Calculated properties

CuGaSn (F$\bar{4}$3m)
functional: GGA-PBEsol
Debye temperature from elastic wave velocities: 220.7 K

Rb$_{2}$CaCdAs$_{2}$ (P$\bar{4}$m2)
functional: GGA-PBEsol
Debye temperature from elastic wave velocities: 197.2 K